diamond cubic Si in Fd-3m, N on Si's site next to interstitial O, charge 0, C1 symmetry, local vibrational mode: the 2nd highest of 4 by r²SCAN -> ν_harm(¹⁵N) − ν_harm(¹⁴N) for isotopic substitution of the defect N -19.4 cm^-1
monoclinic HfO2 in P21/c, Si on Hf's site, charge -1, C1 symmetry, local vibrational mode: the highest of 2, mainly a stretch of O-Si by r²SCAN (remark: its lab check passed, but had no case like this) -> change in harmonic wavenumber when the defect's silicon-28 atom is replaced by silicon-30 -4.0 cm^-1, change in harmonic vibrational frequency on ¹⁸O labelling of one ¹⁶O lying 1.67 Å from the Si of the defect -32.7 cm^-1
4H-silicon carbide in P63mc, no. 186, fluorine–carbon complex (FC–CSi), 4H polytype, charge +3, Cs symmetry, local vibrational mode: the 2nd highest of 2 by r²SCAN (remark: may lie within the host's longitudinal optical band) -> ¹²C→¹³C isotope shift of the harmonic frequency for the defect's C atom -18.8 cm^-1